formula; symmetry; method; distance between nearest gold atoms [Å]; closest Au–In contact distance [Å]; closest Ca–Au contact distance [Å]
CaAu6In; Amm2; r2SCAN meta-GGA; 2.87; 2.90; 2.92